Calculated properties

orthorhombic MoO6W [Pmc2_1], atomically thin sheet, 1 monolayer by DFT (PBE) (remark: doubtful) -> ionization potential 8.81 eV
Zn5SeTe4 [I-4], (100) surface, 9.5 Å film by DFT (PBE) -> ionization potential 5.17 eV
AlBN2 [R3m], (11-20) surface, 14.2 Å film by DFT (r2SCAN) (remark: doubtful: the cells may differ in a second way, such as a distortion that only some of them made, so their differences needn't come from the stated change) -> ionization potential 4.92 eV
orthorhombic tridymite (SiO2) [C2221], (110) surface, 13.1 Å film by HSE06@PBE -> ionization potential 8.26 eV [measured: SiO2 (amorphous): ionisation energy = 9.4 eV]